Formula  System  Method  Remark  Nearest-neighbour distance from Mo [Å]
an extra Mo atom in amorphous Ge2As3Se5  charge +3, mean over cells' lowest sites  r²SCAN  this method missed its lab check; a learned potential made the glass; the guest binds to a flaw of the glass in some cells  2.47